Computed values

- Cs2NaCoC6N6 [Fm-3m]: HSE06 computed bandgap 6.85 eV
- Sr6AgIn [I4/mmm], +1.5% uniaxial deformation along [110]: OFR2 computed bandgap 0.00 eV
- CdSe [R3m]: HSE06 computed bandgap 1.54 eV [experiment: CdSe (phase not stated): band gap = 1.74 eV (direct, approximate)]
- Ga2Al2NAs3 [P-4m2]: r2SCAN computed bandgap 0.81 eV
- Ga2Al4As5P [P3m1]: evGW0@r²SCAN computed bandgap 2.08 eV
- ScNb3C2P2 [P3m1], +0.5% uniaxial strain along [1-100]: PBEsol computed bandgap 0.00 eV
- C8H10INO [P-1]: DD-r²SCANH computed bandgap 4.53 eV
- La4MnPdN4 [Cmmm]: HSE03 computed bandgap 0.00 eV